formula & system & theory & remark & IR band intensity per simulation cell (electric field along the surface normal) [km/mol] \\
\hline
NH$_2$/H-terminated AlN(10$\bar{1}$0) (one NH$_2$ on each surface Al, one H on each surface N) & band of the rock of NH2 bonded to Al (mixed with the Al-N stretch of NH2 bonded to Al; 2 modes per cell) at the reacting site after the step N-H* + MoO2Cl2 → N-MoO2Cl* + HCl, 0.9 nm² surface cell & r2SCAN+rVV10 & not checked against measurements; the product may have lower forms & 15 \\
hydroxylated α-Al2O3(0001), with 15.3 bridging OH per nm² & band of the Al-O stretch of OH bonded to two Al (mixed with the bend of OH bonded to two Al; 3 modes per cell) at the reacting site after the step O-H* + O-MoF5* → (O)2MoF4* + HF (earlier: MoF6 binds at O-H and loses F as HF), 1.4 nm² cell & rev-vdW-DF2 & not checked against measurements; the product may have lower forms; less sure, as it couples to atoms that were held & 20 \\